the reaction HCl* → Cl* + H* on Al-terminated Al3Ti(110) precovered with 11.4 Cl per nm², 1.4 nm² cell / harmonic transition-state theory on rev-vdW-DF2 (remark: this method missed its lab check on clean surfaces' barriers; the layer has a lower arrangement that the search missed; the surface itself rearranges; counts from the reactant's rearranged layer; the top may be too high, as its layer is in a higher form than the reactant's; may include a further rebuilding of the surface) / log10 of the reactive sticking coefficient at 300 °C, neglecting site blocking by the layer -4.7
the reaction Ni(CH2CHCH2)(Cp)* + H* → Ni(CH2CHCH2)* + CpH* on Ni/Si-terminated NiSi(111) precovered with 2.6 H per nm², 1.16 nm² cell / rev-vdW-DF2 (remark: this method missed its lab check on clean surfaces' barriers; the layer rearranges into a higher form than its reference, and a lower one may exist; DFT didn't follow the whole path) / E_act vs. separately adsorbed reactants 0.91 eV
Pca21-phase ZrO2 with calcium on 3.12% of its cation sites, 1.56% of its O sites vacant to compensate and a further 3.12% vacant without compensation, stress-free, one quasi-random Zr31CaO61 cell, uniform polarization reversal through the tetragonal structure / r2SCAN+rVV10 / mean anion displacement relative to the cations 0.529 Å / path-averaged effective charge of an anion -1.98 e
N2H4 adsorption complex on hydroxylated m-HfO2(-111) (2.3 terminal OH/nm², 2.3 bridging OH/nm², 2.3 H2O/nm²), coverage 0.76 per nm², intact / r2SCAN+rVV10 / shortest N_ads–Hf_surf bond distance 2.36 Å / shortest hydrogen bond donated by the adsorbate's N-H group, H···O distance 1.99 Å / largest Δd(N-H) on adsorption 0.009 Å / maximum adsorption-induced N–N bond length change 0.006 Å
reaction [Pd(C3H3O4)(H2O)3]⁺ ⇌ [Pd(C3H2O4)(H2O)2] + H2O + H⁺ in aqueous solution, ligand, in any protonation state: malonate / ωB97M-V/C-PCM//B3LYP-D4 with no outer waters and a literature proton hydration energy (remark: the same calculation in ωB97M-V/SMD missed its lab check) / acid ionization constant (pK_a) at 25 °C -6.3
β-ZrF4(100) plus one ZrF4 formula unit, reaction Zr* + F* + iPrOH(g) → Zr(OiPr)* + HF(g) at the added Zr atom (originally bonded to 6 F), 1.54 nm² cell / ωB97M-V//r2SCAN+rVV10 (remark: not checked against measurements) / reaction energy of the ligand uptake step -0.10 eV
monoclinic ZrO2 in P21/c, La on Zr's site next to a vacancy of O, charge -2, spin 1/2, on the O site with 3 Zr at a mean 2.09 Å, about C1 symmetry, nucleus: Zr with 7 O at 2.11 to 2.26 Å, 3.27 Å from the atom with the most spin / HSE06 hybrid DFT (remark: not checked against measurements) / ⁹¹Zr quadrupole coupling constant CQ -16.4 MHz / asymmetry of the EFG tensor 0.24
Ge–Ge oxidation by Br2(aq) in the Ge(GeH3)(OH)2-GeH3 cluster model of Ge, 3 further explicit waters, etchant at 1 mol/L, one-step oxidation / PBE0-D3(BJ)/SMD//B3LYP-D4 (remark: this method missed its lab check; ωB97M-V's barriers for Ge and SiGe are far above those from measured etch rates) / overall free-energy barrier ΔG‡ (25 °C, largest climb from the reactants or any earlier minimum) 54.3 kJ/mol / log10 of the Eyring rate constant per bond (s⁻¹) at 25 °C and 1 M etchant 3.3
a-In–Ga–Zn–O with cation ratio In:Ga:Zn = 2:1:1, O atom (bonded to 1 Ga and 2 Zn; 3.10 Å from the defect) at an O vacancy with one H 2.3 Å away (charge -1; as H on metal; the missing O was bonded to 1 In, 1 Ga and 1 Zn; the metals nearest to the vacant site are Ga at 1.6 Å, In at 1.8 Å, Zn at 2.6 Å, Zn at 2.9 Å and Ga at 3.4 Å) / r2SCAN meta-GGA (remark: such values missed their lab check; a learned potential made the glass; metals trap two of the electrons, and in HSE06 such forms are almost never as stable as charge +1) / nuclear quadrupole coupling constant C_Q of ¹⁷O 4.24 MHz / asymmetry ηQ of the quadrupole coupling tensor 0.86
bare AlN(0001) with a (2×2) Al adatom reconstruction, reaction PH3(g) → PH2* + H* (dissociative adsorption; PH2 goes to the Al rest atom and H to the Al adatom) at an adatom and the nearest rest atom (bare Al and bare Al), 1.00 nm² cell / RPBE//r2SCAN+rVV10 (remark: not checked against measurements; one fragment hasn't reached its own site; other bonds change too) / energy of reaction from isolated reactants to product -1.41 eV
amorphous SiO2 with 4.1 OH per nm², band of the O-C stretch of CH3 bonded to O (mixed with the Si-O stretch of O bonded to Hf and Si; 2 modes per cell) at the reacting site after the step O-H* + O-Hf(OMe)3* → (O)2Hf(OMe)2* + MeOH (earlier: Hf(OMe)4 monomer binds at O-H and loses OMe as MeOH), 1.5 nm² cell / r2SCAN+rVV10 (remark: such values missed their lab check in r2SCAN+rVV10; one small patch, and a learned potential made the glass; the product may have lower forms) / ω_harm (intensity-weighted mean) 1107 cm⁻¹ / harmonic frequency with H replaced by D 1121 cm⁻¹
zinc-blende AsB, Ca in an interstitial position (Ca_i), in the lowest form on its migration path / DFT (PBEsol) (remark: not checked against measurements) / triply degenerate eigenvalue of the elastic dipole tensor (q = +2, EF = Ev, > 0 for dilatation of the crystal) 24.6 eV
a-In–Ga–Zn–O with cation ratio In:Ga:Zn = 3:1:1, Ga atom (bonded to 4 O; 2.38 Å from the defect) at interstitial H (charge -1; as a hydroxyl; nearest metals Ga at 2.4 Å, Ga at 2.4 Å, In at 3.0 Å, In at 3.0 Å and Zn at 3.3 Å) / r2SCAN meta-GGA (remark: not checked against measurements; a learned potential made the glass; metals trap two of the electrons, and in HSE06 such forms are almost never as stable as charge +1; includes a lasting rearrangement of the glass; without the cell's charged background, about 0.2 eV higher per unit of positive charge; with the core hole its sign may differ) / initial-state Ga 1s core-level shift (CLS) from the mean Ga binding energy in the defect-free film 0.14 eV / Ga 1s binding energy shift in the initial-state approximation, relative to the same atom without the defect -0.22 eV
Rh in place of one Pt atom 4.6 Å below the Pt(111) surface / RPBE on rescaled rev-vdW-DF2 geometries (remark: the same calculation in rev-vdW-DF2 missed its lab check on pure metals) / substitution energy E_sub (Rh on the Pt site, elemental solid reference states) -0.06 eV
(CH3)3CNH2(ads) → CH3C(CH2)(CH3)NH2(ads) + H(ads) on Ir(111) at a Cl precoverage of 6.8 nm⁻², 1.03 nm² cell / harmonic transition-state theory on optB88-vdW//rev-vdW-DF2 (remark: the same calculation in rev-vdW-DF2 missed its lab check on clean surfaces' barriers; any barrier to entering the layer is left out; may be too fast, as any rise to the separated fragments isn't counted) / log10 of the reactive sticking coefficient at 300 °C, neglecting site blocking by the layer 0.0
NZr in Fm-3m, freestanding 3.04 nm thick membrane with (111) surface orientation, made, 23 atomic layers, both faces Zr-terminated, 300 K, current along [1-21] / PBEsol on rescaled r2SCAN geometries (remark: not checked against measurements; functionals differ widely on its moments; another spin state competes) / Sharvin conductance per unit width with EF shifted by -0.2 eV 25.5 G₀/nm / Sharvin conductance per unit width with EF shifted by -0.1 eV 26.2 G₀/nm / Sharvin conductance per unit width with EF shifted by +0.1 eV 26.8 G₀/nm / Sharvin conductance per unit width with EF shifted by +0.2 eV 29.1 G₀/nm